DFT results

* hexagonal Ni3Cu3Sn2 (P-6m2): DFT (r2SCAN) K_0 156 GPa
* defect chalcopyrite cadmium indium selenide (I-4): PET-OMAD-S (machine-learned potential) K_0 28 GPa